According to r2SCAN+rVV10, Cs₈Pb₃Sn₂S₄ (P1, No. 1) has a calculated density of 4.74 g cm⁻³, a decomposition energy ΔE_d (compound minus competing phases) of 59 meV per atom and a cohesive energy E_c of 2.91 eV per atom.